Simulation summary

Formula, Symmetry, Functional, Remark, Energy of mixing from Sc2InF7 and Lu2InF7 in the Cmmm structure [meV/atom]
InScLuF7, Immm, SCAN, doubtful: it includes the strain energy of another functional's geometry, 1.332